Q: What does HSE06+D3 give for trigonal GaInSe2 (space group P3m1, No. 156)?
A: The calculated electronic band gap is 1.35 eV.

Q: What does DFT-HSE06 give for cubic ZnRuK2C6N6 (space group Fm-3m, No. 225)?
A: The calculated electronic band gap is 4.90 eV.

Q: What does evGW@r²SCAN give for monoclinic SnK2Cl2I4 (space group C2/m, No. 12)?
A: The calculated electronic band gap is 3.15 eV.

Task: estimate the DFT-HSE06 result for tetragonal AlIn6As7 (space group I-4m2, No. 119) (using the In6AlP7 cell parameters).
Answer: calculated electronic band gap 1.26 eV

Q: What does r²SCAN+D4 give for cubic In4As3P (space group Pm-3m, No. 221)?
A: The calculated electronic band gap is 0.00 eV.

Task: estimate the WC result for tetragonal AlGa2Ta (space group I4/mmm, No. 139).
Answer: calculated electronic band gap 0.00 eV

Q: What does GW (G₀W₀@HSE06) give for CaPbSn2Te4 (space group P2/m)?
A: The calculated electronic band gap is 0.83 eV.

Task: estimate the DFT-r2SCAN result for trigonal In2AuAg (space group P-3m1, No. 164).
Answer: calculated electronic band gap 0.00 eV

Task: estimate the DFT-PBEsol result for orthorhombic Al6As5Sb (space group C222, No. 21).
Answer: calculated electronic band gap 1.08 eV

Task: estimate the DFT-HSE06 result for AuSb (space group P63/mmc).
Answer: calculated electronic band gap 0.00 eV

Q: What does HISS give for rhombohedral Sc3C2 (space group R-3c, No. 167)?
A: The calculated electronic band gap is 0.00 eV.

Task: estimate the DFT-HSE06 result for tetragonal B3N2P (space group I-4m2, No. 119) (biaxially strained by +0.75% in the (110) plane).
Answer: calculated electronic band gap 2.24 eV

Task: estimate the DFT-HSE06 result for tetragonal NbRhO4 (space group I4_1md, No. 109).
Answer: calculated electronic band gap 2.52 eV

Task: estimate the DD-RSH-CAM result for monoclinic Al2Sc2GeO8 (space group C2/m, No. 12).
Answer: calculated electronic band gap 7.12 eV

Q: What does DFT-HSE06 give for monoclinic In3Cd3P3Se2S (space group Cm, No. 8)?
A: The calculated electronic band gap is 1.42 eV.

Task: estimate the M06 result for tetragonal Al3Ga2P5 (space group I-4m2, No. 119).
Answer: calculated electronic band gap 3.01 eV

Q: What does DFT (LDA) give for tetragonal Ag2CaGe2 (space group I4/mmm, No. 139) (uniaxially strained by +2% along [110])?
A: The calculated electronic band gap is 0.00 eV.

Task: estimate the HISS result for monoclinic Zn2AgAu2Sr (space group C2/m, No. 12).
Answer: calculated electronic band gap 0.00 eV

Task: estimate the HSEsol+SOC result for hexagonal AlTa2 (space group P6_3/mmc, No. 194).
Answer: calculated electronic band gap 0.00 eV
As measured, AlTa2 (P42/mnm) has a band gap of 0 eV (metallic, no gap).

Task: estimate the DFT-r2SCAN result for tetragonal Ag8Mo (space group I4/mmm, No. 139).
Answer: calculated electronic band gap 0.00 eV

Q: What does DFT-HSE06 give for orthorhombic VK2Br3F (space group Immm, No. 71) (using the K2VCl3F cell parameters)?
A: The calculated electronic band gap is 2.93 eV.

Q: What does DFT (LDA) give for tetragonal zinc selenate (space group I4_1/a, No. 88)?
A: The calculated electronic band gap is 2.03 eV.

Q: What does mBEEF give for tetragonal Nb2YGe2 (space group I4/mmm, No. 139)?
A: The calculated electronic band gap is 0.00 eV.

Q: What does DFT-HSE06 give for monoclinic AlGa2B3N2P4 (space group Cm, No. 8) (biaxially strained by -0.75% in the (001) plane)?
A: The calculated electronic band gap is 1.00 eV.

Q: What does DFT-r2SCAN give for tetragonal W5Ta2 (space group I4/mmm, No. 139)?
A: The calculated electronic band gap is 0.00 eV.

Q: What does DFT-HSE06 give for monoclinic GaAl2InP2Sb2 (space group Pm, No. 6)?
A: The calculated electronic band gap is 0.83 eV.

Task: estimate the DFT-HSE06 result for pyrochlore Lu2Zr2O7 (space group Fd-3m).
Answer: calculated electronic band gap 4.00 eV

Q: What does DFT-PBEsol give for InAl3P3As (space group P3m1)?
A: The calculated electronic band gap is 1.32 eV.

Q: What does DFT-HSE06 give for orthorhombic SnLa2Si3Sb2 (space group Fmmm, No. 69)?
A: The calculated electronic band gap is 0.00 eV.

Task: estimate the AM05 result for La2Pd2O5 (space group P42/m) (+4.5% shear strain between [001] and [110]).
Answer: calculated electronic band gap 1.12 eV

Task: estimate the DD-PBE0 result for AlBN2 (space group R3m) (+3% biaxial strain in the (0001) plane, other dimensions held).
Answer: calculated electronic band gap 4.82 eV

Task: estimate the DFT-PBEsol result for NiAs-type BaO (space group P63/mmc) (+2.4% uniaxial strain along [1-100], other dimensions held).
Answer: calculated electronic band gap 2.42 eV
As measured, unstrained BaO (rocksalt, Fm-3m) has a band gap of 4.0 eV.